[r2SCAN] Ba3Bi2WO9 [#165]: hole eff. mass (ab plane) = 0.32 m0, m_h* along c = 1.4 m0